With rev-vdW-DF2, we obtain for the reaction Al(CH3CH(CH3)O)(N(CH3)2)2* → Al(N(CH3)2)2* + CH3CH(CH3)O* on Al-terminated γ-TiAl(110) an Al-O bond length in the transition state (breaking bond) of 2.97 Å, a transition-state imaginary-mode wavenumber with immobile slab atoms, sign dropped of 138 1/cm, a total net Bader charge of the adsorbed species in the TS geometry of -1.66 e and a ZPE correction to Ea,fwd of -0.05 eV. Calculations on the reaction Al(CH3CH(CH2)CH3)2(CH3O)* → Al(CH3CH(CH2)CH3)2* + CH3O* on Al-terminated Al3Ta(110) with rev-vdW-DF2 yield an Al-O bond length in the transition state (breaking bond) of 2.75 Å, a transition-state imaginary-mode wavenumber with immobile slab atoms, sign dropped of 152 1/cm, a total net Bader charge of the adsorbed species in the TS geometry of -1.09 e and a ZPE correction to Ea,fwd of -0.01 eV.